Calculated properties

vdW-DF-cx predicts that Hf3Zr2TiAu3Cu3 (Cmm2) (remark: doubtful: it includes the strain energy of another functional's geometry) has an energy relative to the composition-weighted average of HfTiAuCu and HfZrAuCu in their P4mm forms of 8.817 meV per atom.